Computed values

According to r²SCAN+rVV10, phosphorus at the nitrogen position (P_N) (3-fold site) in h-ditungsten trinitride (1/24 substitution) has a N(E) within ~0.4 eV of EF of 0.317 states/eV per atom.

At the hybrid DFT (HSE06) level, Ba2PtNi intermetallic (space group R3m, No. 160) shows a N(E) within ~0.2 eV of EF of 0.436 states/eV per atom, a spin polarisation near the Fermi level of -22.90 % and a largest on-site spin moment of 0.580 Bohr magnetons.

According to DFT (r2SCAN), the (100) facet of BaAu2BiSb (barium gold bismuth antimonide) (space group P4/nmm, No. 129) (9.9 Å thin film) has a work function Φ of 3.72 eV.

At the DFT (r2SCAN) level, CaNi4Au8 intermetallic (space group C2/m, No. 12) shows a N(E) within ~0.4 eV of EF of 0.730 states/eV per atom.

At the MACE-MPA-0 (machine-learned potential) level, Hf5Mn4Ru intermetallic (space group P4/mmm, No. 123) shows a ΔHf of -0.31 eV/atom.

At the SOGGA level, the (10-10) surface of Hf3Rh2NiGa3 (space group P-62m) (12.3 Å film) shows a work function Φ of 4.01 eV.

At the MS1 level, Au6InSb (space group P-6m2) shows a ΔHf of -0.05 eV/atom.

At the DFT (LDA) level, KScSeTe (space group R3m, No. 160) shows a calculated electronic band gap of 0.78 eV.